DFT results

Q: What does r2SCAN+rVV10 give for the band of the wag of CH2 bonded to C and O (the higher in wavenumber of 2 such; one mode per cell) at the reacting site after the step O-HfCl3* + glycol → O-HfCl2(OCH2CH2OH)* + HCl (earlier: HfCl4 binds at O-H and loses Cl as HCl) on α-cristobalite SiO2(101) with 4.9 single silanols per nm² (1.6 nm² cell) (remark: the product may have lower forms)?
A: The proportion of the band due to the named motion is 76 %.